DFT results

With rev-vdW-DF2, we obtain for the band of the O-H stretch of OH bonded to two Al (one mode per cell) at the reacting site after the step O-SiMe3* + TiCl4 → O-TiCl3* + SiMe3Cl (earlier: SiMe3(NMe2) binds at O-H and loses NMe2 as HNMe2) on hydroxylated α-Al2O3(0001), with 15.3 bridging OH per nm² (1.4 nm² cell) (remark: the product may have lower forms) a bond length averaged over the stretching bonds of 0.970 Å.
Calculations on the band of the antisymmetric Si-Cl stretch of Cl bonded to Si (one mode per cell) at the reacting site after the step N-H* + SiHCl3 → N-SiHCl2* + HCl on β-Si3N4(0001) with 6.0 NH2 and 6.0 NH per nm² (1.5 nm² cell) with PBEsol (remark: the product may have lower forms) yield a bond length averaged over the stretching bonds of 2.064 Å.
With r2SCAN+rVV10, we obtain for the band of the antisymmetric Si-O stretch of O bonded to two Si (one mode per cell) at the reacting site before the step O-SiMe3* + SiH2(NEt2)2 → O-SiH2(NEt2)* + SiMe3(NEt2) (earlier: SiMe3(NMe2) binds at O-H and loses NMe2 as HNMe2) on α-cristobalite SiO2(101) with 4.9 single silanols per nm² (1.6 nm² cell) a bond length averaged over the stretching bonds of 1.626 Å and a bond-projected interatomic force constant in Cartesian coordinates of 25.6 eV/Å².
Calculations on the band of the Si-Si stretch of SiH3 bonded to Si (mixed with the motion of the slab's own bonds; one mode per cell) at the reacting site after the step SiH3CH3(g) → SiH3* + CH3* (at the two atoms of one dimer (bare Si and bare Si)) on otherwise H-terminated Si(001)-2×1 (supercell cross-section 2.4 nm²) with r2SCAN+rVV10 (remark: the product may have lower forms) yield a bond length averaged over the stretching bonds of 2.334 Å, a bond-projected interatomic force constant in Cartesian coordinates of 9.1 eV/Å² and a weight of the assigned motion in the band of 75 %.
With PBEsol, we obtain for the band of the symmetric Ru-O stretch of O bonded to three Ru (the higher in wavenumber of 2 such; one mode per cell) at the reacting site after the step RuO4 → RuO3* + O* on pristine Ru(0001) (supercell cross-section 1.0 nm²) (remark: the product may have lower forms) a bond length averaged over the stretching bonds of 1.975 Å.
With rev-vdW-DF2, we obtain for the band of the Si-O stretch of O bonded to Ga and Si (mixed with the Ga-O stretch of O bonded to Ga and Si; one mode per cell) at the reacting site before the step O-SiH2(NHtBu)* + H2O → O-SiH2(OH)* + tBuNH2 (earlier: SiH2(NHtBu)2 binds at O-H and loses NHtBu as tBuNH2) on amorphous InGaZnO4 with 6.9 OH per nm² (1.2 nm² cell) (remark: one small patch, and a learned potential made the glass) a bond length averaged over the stretching bonds of 1.639 Å.
Calculations on the band of the C-H stretch of CH bonded to two C and Rh (the higher in wavenumber of 2 such; 4 modes per cell) at the reacting site before the step C5H5* + H* → CpH (earlier: CpH dissociates at a bond to H) on bare Rh(111) (1.0 nm² cell) with rev-vdW-DF2 yield a bond length averaged over the stretching bonds of 1.093 Å.
Calculations on the band of the antisymmetric B-H stretch of BH2 bonded to two Ge (one mode per cell) at the reacting site after the step B2H6(g) → BH3* + BH3(g) (at two bonded surface atoms (bare Ge and bare Ge)) on otherwise hydrogen-covered germanium (110) face (supercell cross-section 1.4 nm²) with rev-vdW-DF2 (remark: the product may have lower forms) yield a bond length averaged over the stretching bonds of 1.201 Å.
Calculations on the band of the symmetric Mo-N stretch of NH bonded to two Mo and N (mixed with the skeletal bend at NH bonded to two Mo and N; one mode per cell) at the reacting site after the step N2H4 → NHNH2* + H* (N2H4 dissociates at a bond to H) on Mo(110), with half a layer of O in threefold hollows (2×1) (1.1 nm² cell) with PBEsol (remark: the product may have lower forms) yield a bond length averaged over the stretching bonds of 2.131 Å.
With r2SCAN+rVV10, we obtain for the band of the antisymmetric Hf-F stretch of F bonded to two Hf (one mode per cell) on a-HfO₂ (6.7 F/nm²) (supercell cross-section 1.2 nm²) (remark: one small patch, and a learned potential made the glass) a bond length averaged over the stretching bonds of 2.118 Å, a bond-projected interatomic force constant in Cartesian coordinates of 6.6 eV/Å² and a weight of the assigned motion in the band of 79 %.
Calculations on the band of the symmetric W-Cl stretch of Cl bonded to Ir and W (one mode per cell) at the reacting site after the step WCl5 → WCl4* + Cl* on bare Ir(111) (1.0 nm² cell) with rev-vdW-DF2 (remark: the product may have lower forms) yield a bond length averaged over the stretching bonds of 2.397 Å.
Calculations on the band of the antisymmetric C-H stretch of CH3 bonded to N (the highest in wavenumber of 3 such; one mode per cell) at the reacting site after the step Hf(NMe2)4 → Hf(NMe2)3* + NMe2* on bare AlN(101̄0) surface with no adsorbates (supercell cross-section 0.9 nm²) with PBEsol (remark: the product may have lower forms) yield a bond length averaged over the stretching bonds of 1.105 Å.